Simulation summary

formula & symmetry & theory & result \\
\hline
CuInHfS$_3$ & P2$_1$/m, no. 11 & DFT-r2SCAN & absolute value of eQV_zz/h at the indium nucleus 37.4 MHz; highest-frequency In NQR line 5.98 MHz; hafnium electric field gradient (V$_{zz}$) -6.08 ×10²¹ V/m²; quadrupole asymmetry parameter for hafnium 0.73; absolute value of eQV_zz/h at the hafnium nucleus 496 MHz; highest-frequency Hf NQR line 100 MHz \\
LiBeAs & P4/nmm, no. 129 & DFT-r2SCAN & absolute value of eQV_zz/h at the beryllium nucleus 0.077 MHz; highest-frequency Be NQR line 0.038 MHz; arsenic electric field gradient (V$_{zz}$) 0.075 ×10²¹ V/m²; quadrupole asymmetry parameter for arsenic 0.00; absolute value of eQV_zz/h at the arsenic nucleus 0.566 MHz; highest-frequency As NQR line 0.283 MHz \\
Rb$_2$LiVI$_6$ & C2/m, no. 12 & r2SCAN+U+rVV10 & absolute value of eQV_zz/h at the lithium nucleus 0.035 MHz; highest-frequency Li NQR line 0.017 MHz; vanadium electric field gradient (V$_{zz}$) 6.71 ×10²¹ V/m²; quadrupole asymmetry parameter for vanadium 0.24; absolute value of eQV_zz/h at the vanadium nucleus 8.43 MHz; highest-frequency V NQR line 1.80 MHz \\
juangodoyite Na2Cu(CO3)2 & P21/c & r2SCAN+U & absolute value of eQV_zz/h at the copper nucleus 45.8 MHz; highest-frequency Cu NQR line 23.0 MHz; carbon electric field gradient (V$_{zz}$) 3.07 ×10²¹ V/m²; quadrupole asymmetry parameter for carbon 0.28 \\
C$_{12}$H$_{12}$N$_2$OS & P2$_1$, no. 4 & r2SCAN+rVV10 & absolute value of eQV_zz/h at the sulfur nucleus 35.3 MHz; highest-frequency S NQR line 18.6 MHz \\
CrCoNi$_2$ & I$\bar{4}$m2, no. 119 & DFT-r2SCAN & absolute value of eQV_zz/h at the cobalt nucleus 8.80 MHz; highest-frequency Co NQR line 1.89 MHz \\
La$_5$Al$_2$Ge$_2$ & Cmce, no. 64 & DFT-r2SCAN & absolute value of eQV_zz/h at the germanium nucleus 18.4 MHz; highest-frequency Ge NQR line 3.05 MHz \\
Ba2NdRuO6 & Fm-3m & DFT-r2SCAN & absolute value of eQV_zz/h at the ruthenium nucleus 0.285 MHz; highest-frequency Ru NQR line 0.085 MHz; oxygen electric field gradient (V$_{zz}$) 4.44 ×10²¹ V/m²; quadrupole asymmetry parameter for oxygen 0.04; absolute value of eQV_zz/h at the oxygen nucleus 2.75 MHz; highest-frequency O NQR line 0.825 MHz \\
RbGaH$_2$AsO$_4$F$_3$ & C2/c, no. 15 & DFT-r2SCAN & absolute value of eQV_zz/h at the gallium nucleus 25.8 MHz; highest-frequency Ga NQR line 13.1 MHz; hydrogen electric field gradient (V$_{zz}$) 2.98 ×10²¹ V/m²; quadrupole asymmetry parameter for hydrogen 0.14; absolute value of eQV_zz/h at the hydrogen nucleus 0.206 MHz; highest-frequency H NQR line 0.162 MHz \\
La$_2$CuZn$_3$Al$_4$ & P$\bar{4}$m2, no. 115 & DFT-r2SCAN & absolute value of eQV_zz/h at the copper nucleus 13.3 MHz; highest-frequency Cu NQR line 6.63 MHz \\
HfNbSb & Pnma, no. 62 & DFT-r2SCAN & absolute value of eQV_zz/h at the niobium nucleus 51.0 MHz; highest-frequency Nb NQR line 8.26 MHz; antimony electric field gradient (V$_{zz}$) 6.51 ×10²¹ V/m²; quadrupole asymmetry parameter for antimony 0.30; absolute value of eQV_zz/h at the antimony nucleus 85.4 MHz; highest-frequency Sb NQR line 25.2 MHz \\
CsLuUS$_5$ & Cmcm, no. 63 & r2SCAN+rVV10 & absolute value of eQV_zz/h at the lutetium nucleus 762 MHz; highest-frequency Lu NQR line 156 MHz \\
C$_4$H$_{10}$N$_2$O$_{10}$Zn & C2/c, no. 15 & r2SCAN+rVV10 & absolute value of eQV_zz/h at the zinc nucleus 8.88 MHz; highest-frequency Zn NQR line 2.36 MHz \\
GdCo$_2$CmO$_6$ & Pmc2$_1$, no. 26 & r2SCAN+U & absolute value of eQV_zz/h at the cobalt nucleus 21.9 MHz; highest-frequency Co NQR line 4.45 MHz \\
CaLa$_2$N & R3m, no. 160 & r2SCAN+rVV10 & absolute value of eQV_zz/h at the nitrogen nucleus 0.036 MHz; highest-frequency N NQR line 0.027 MHz \\
NbVMo & Imma, no. 74 & DFT-r2SCAN & absolute value of eQV_zz/h at the vanadium nucleus 0.917 MHz; highest-frequency V NQR line 0.187 MHz; molybdenum electric field gradient (V$_{zz}$) 6.27 ×10²¹ V/m²; quadrupole asymmetry parameter for molybdenum 0.21; absolute value of eQV_zz/h at the molybdenum nucleus 3.34 MHz; highest-frequency Mo NQR line 0.992 MHz \\
Ba2Mg(OH)6 & P21/c & DFT-r2SCAN & absolute value of eQV_zz/h at the magnesium nucleus 4.67 MHz; highest-frequency Mg NQR line 1.32 MHz \\
RbNbH$_2$Cl$_8$ & P$\bar{1}$, no. 2 & r2SCAN+rVV10 & absolute value of eQV_zz/h at the niobium nucleus 10.2 MHz; highest-frequency Nb NQR line 1.56 MHz; hydrogen electric field gradient (V$_{zz}$) 2.16 ×10²¹ V/m²; quadrupole asymmetry parameter for hydrogen 0.01; absolute value of eQV_zz/h at the hydrogen nucleus 0.149 MHz; highest-frequency H NQR line 0.112 MHz \\
C8H7BrO & Cc & r2SCAN+rVV10 & absolute value of eQV_zz/h at the bromine nucleus 557 MHz; highest-frequency Br NQR line 279 MHz \\
SrAu$_2$ZnIn & I$\bar{4}$m2, no. 119 & DFT-r2SCAN & absolute value of eQV_zz/h at the zinc nucleus 0.576 MHz; highest-frequency Zn NQR line 0.173 MHz; indium electric field gradient (V$_{zz}$) -6.50 ×10²¹ V/m²; quadrupole asymmetry parameter for indium 0.00; absolute value of eQV_zz/h at the indium nucleus 121 MHz; highest-frequency In NQR line 20.2 MHz \\
Ca$_2$Cu$_{15}$Zn$_2$ & R$\bar{3}$m, no. 166 & DFT-r2SCAN & absolute value of eQV_zz/h at the zinc nucleus 7.81 MHz; highest-frequency Zn NQR line 2.34 MHz \\
CaSb$_2$O$_4$ & P4$_2$/mbc, no. 135 & DFT-r2SCAN & absolute value of eQV_zz/h at the antimony nucleus 511 MHz; highest-frequency Sb NQR line 153 MHz \\
Nb2PdSe4S2 & C2/m & r2SCAN+rVV10 & absolute value of eQV_zz/h at the sulfur nucleus 10.1 MHz; highest-frequency S NQR line 5.07 MHz \\
PtC$_{10}$N$_2$H$_{10}$Cl$_4$ & C2/m, no. 12 & r2SCAN+rVV10 & absolute value of eQV_zz/h at the chlorine nucleus 37.0 MHz; highest-frequency Cl NQR line 18.5 MHz \\
C8H7ClO & P212121 & r2SCAN+rVV10 & absolute value of eQV_zz/h at the chlorine nucleus 68.1 MHz; highest-frequency Cl NQR line 34.1 MHz \\
SmMnSbO & P4/nmm & DFT-r2SCAN & absolute value of eQV_zz/h at the antimony nucleus 45.8 MHz; highest-frequency Sb NQR line 13.7 MHz; oxygen electric field gradient (V$_{zz}$) -0.038 ×10²¹ V/m²; quadrupole asymmetry parameter for oxygen 0.00; absolute value of eQV_zz/h at the oxygen nucleus 0.024 MHz; highest-frequency O NQR line 0.007 MHz \\
CoNiIr & Imm2, no. 44 & DFT-r2SCAN & absolute value of eQV_zz/h at the nickel nucleus 9.26 MHz; highest-frequency Ni NQR line 4.64 MHz \\
Zr4Ru7Ge6 & Im-3m & DFT-r2SCAN & absolute value of eQV_zz/h at the germanium nucleus 6.63 MHz; highest-frequency Ge NQR line 1.11 MHz \\
Ba2TaNbO6 & Fm-3m & DFT-r2SCAN & absolute value of eQV_zz/h at the niobium nucleus 1.31 MHz; highest-frequency Nb NQR line 0.219 MHz; oxygen electric field gradient (V$_{zz}$) 1.20 ×10²¹ V/m²; quadrupole asymmetry parameter for oxygen 0.00; absolute value of eQV_zz/h at the oxygen nucleus 0.744 MHz; highest-frequency O NQR line 0.223 MHz \\
K$_3$VO$_3$S & P2$_1$/m, no. 11 & DFT-r2SCAN & absolute value of eQV_zz/h at the sulfur nucleus 6.82 MHz; highest-frequency S NQR line 3.43 MHz \\
BiNiTeO$_6$ & P$\bar{3}$1c, no. 163 & r2SCAN+U & absolute value of eQV_zz/h at the oxygen nucleus 7.11 MHz; highest-frequency O NQR line 2.01 MHz \\
Mg$_6$CoVO$_8$ & P4/mmm, no. 123 & r2SCAN+U & absolute value of eQV_zz/h at the vanadium nucleus 0.851 MHz; highest-frequency V NQR line 0.177 MHz \\